Crystal & Symmetry & Functional & Plasmonic quality −ε1/ε2 at 350 nm & Reflectance at 350 nm [%] & Transmittance of daylight through a film 10 nm thick [%] & Contrast of the reflectance between polarisations at 350 nm [points] \\
\hline
CaMgSn & Pnma & DFT-r2SCAN & 0.61 & 61 & 12 & 5 \\